First-principles data

## ScTi2C3 [I4/mmm, no. 139]
r2SCAN meta-GGA results
magnetization M: 0.00 μB/atom

## theta-TaN [P-6m2, no. 187]
r2SCAN meta-GGA results
magnetization M: 0.00 μB/atom

## β-MoB2 [R-3m]
r2SCAN meta-GGA results
magnetization M: 0.00 μB/atom

## ordered Zr0.25Ti0.75FeSb [P-43m, no. 215]
r2SCAN meta-GGA results
magnetization M: 0.33 μB/atom

## MnFe5RhPt [P4mm]
r2SCAN meta-GGA results
magnetization M: 2.44 μB/atom

## Sc3MgO [Pm-3m]
r2SCAN meta-GGA results
magnetization M: 0.00 μB/atom

## Zr6Ge2B [P-62m, no. 189]
DFT (PBEsol) results
magnetization M: 0.00 μB/atom

## MgZr3N [Cmcm, no. 63]
r2SCAN meta-GGA results
magnetization M: 0.00 μB/atom

## NiZnAs [F-43m, no. 216]
DFT (PBEsol) results
magnetization M: 0.00 μB/atom

## Ta3N [P6322]
r2SCAN meta-GGA results
magnetization M: 0.00 μB/atom

## Ta4NiP [P4/mcc, no. 124]
r2SCAN meta-GGA results
magnetization M: 0.00 μB/atom

## Ni9Ge2Si [P4/mmm, no. 123]
r2SCAN meta-GGA results
remark: the magnetic order is undecided
magnetization M: 0.03 μB/atom

## TiTaV3Al2C3 [R3m, no. 160]
r2SCAN meta-GGA results
magnetization M: 0.00 μB/atom

## Na2FeAlO4 [P41, no. 76]
r2SCAN+U results
magnetization M: 0.00 μB/atom

## La2ZrO5 [Pnma]
r2SCAN meta-GGA results
magnetization M: 0.00 μB/atom

## ordered CuGa0.5Al0.5O2 [P2/m, no. 10]
r2SCAN meta-GGA results
magnetization M: 0.00 μB/atom

## La3CuO6 [P2/m]
r2SCAN+U results
magnetization M: 0.00 μB/atom

## Zr6CoGe2 [P-62m, no. 189]
r2SCAN meta-GGA results
magnetization M: 0.10 μB/atom

## PbHfO4 [P21212, no. 18]
r2SCAN meta-GGA results
magnetization M: 0.00 μB/atom

## orthorhombic CaHfO3
r2SCAN meta-GGA results
magnetization M: 0.00 μB/atom

## ordered Hg0.875Cd0.125In0.125Ga1.875O4 [R3m, no. 160]
r2SCAN+rVV10 results
magnetization M: 0.00 μB/atom

## KNaTiMn2As2O2 [I4mm, no. 107]
r2SCAN meta-GGA results
magnetization M: 0.00 μB/atom

## LuB3 [Amm2]
r2SCAN meta-GGA results
magnetization M: 0.00 μB/atom

## Rh2ZnGa [Fm-3m, no. 225]
r2SCAN meta-GGA results
magnetization M: 0.00 μB/atom

## LuGa3 [Pm-3m]
r2SCAN meta-GGA results
magnetization M: 0.00 μB/atom

## tetragonal double perovskite Sr2GaSbO6
r2SCAN meta-GGA results
magnetization M: 0.00 μB/atom

## Y3Ga8 [Immm]
r2SCAN meta-GGA results
magnetization M: 0.00 μB/atom

## YZrTe2 [P-3m1, no. 164]
r2SCAN+rVV10 results
magnetization M: 0.00 μB/atom

## TiTaC2 [R-3m]
r2SCAN meta-GGA results
magnetization M: 0.00 μB/atom

## TaReOsAl [F-43m, no. 216]
r2SCAN meta-GGA results
magnetization M: 0.00 μB/atom

## TiWB3 [Cmcm, no. 63]
r2SCAN meta-GGA results
magnetization M: 0.00 μB/atom

## V2Be [I4/mcm, no. 140]
r2SCAN meta-GGA results
magnetization M: 0.00 μB/atom